## HfZrTaWSi2 (Pmn2_1, No. 31)
GGA-PBEsol results
formation energy: -0.8 eV/atom

## BaCa3Pd (I4mm, No. 107)
r²SCAN+SOC results
remark: doubtful: it includes the strain energy of another functional's geometry
formation energy: -0.3 eV/atom

## Pd4SeS7 (P3m1, No. 156)
rMS-RPBEl results
remark: doubtful: it includes the strain energy of another functional's geometry
formation energy: -0.1 eV/atom

## LaSm3N4 (Pm-3m, No. 221)
r2SCAN meta-GGA results
formation energy: -1.5 eV/atom

## Ru2GeSi (Fm-3m, No. 225)
PET-OMat-S (machine-learned potential) results
formation energy: -0.4 eV/atom

## Fe6Co4PtNi (P4mm)
r2SCAN meta-GGA results
formation energy: -0.2 eV/atom

## Na2BeGeSe4 (I-4, No. 82)
AM05 results
formation energy: -0.7 eV/atom

## Al3Ga2N3As2 (C2, No. 5)
GGA-PBEsol results
formation energy: -0.6 eV/atom

## V2Ru (Cmcm)
r2SCAN meta-GGA results
formation energy: -0.4 eV/atom

## LuNiAl2 (Cmcm)
BLYP results
remark: doubtful: it includes the strain energy of another functional's geometry
formation energy: -0.7 eV/atom

## Pd6Ga8Al (R-3, No. 148)
r2SCAN meta-GGA results
formation energy: -0.6 eV/atom

## Au3In3BiSb2 (P3m1, No. 156)
GGA-PBEsol results
formation energy: -0.1 eV/atom